compound; case; functional; remark; result
hydroxylated rutile SnO2(110), with 4.7 terminal OH and 4.7 bridging OH per nm²; "tricarbonyl(trimethylenemethane)ruthenium adsorbed on a full inhibitor layer of (dimethylamino)trimethylsilane (bound by SiMe3(NMe2) + H* → SiC3H9* + C2H7N; 2.3 per nm²), less one molecule per cell,, slab cell with a surface area of 1.29 nm²"; r2SCAN+rVV10; sensitive to the slab's thickness; "shortest carbon–hydrogen distance, from the molecule to the surface 2.48 Å; z-position of the precursor Ru relative to the top heavy atom of the undisturbed layer 1.1 Å; Bader charge of the adsorbate 0.00 e"
β-Si3N4(0001) with 6.0 Si-H and 6.0 NH per nm²; tricarbonyl(trimethylenemethane)ruthenium adsorbed, 1.50 nm² cell; r2SCAN+rVV10; -; "shortest carbon–hydrogen distance, from the molecule to the surface 2.50 Å; Bader charge of the adsorbate -0.02 e"
Ge(100)-(2×1) with H-Ge-Ge-H surface dimers (one H per dimer atom); Mo(CO)6 adsorbed, slab cell with a surface area of 1.28 nm²; r2SCAN+rVV10; -; shortest carbon–hydrogen distance, from the molecule to the surface 2.73 Å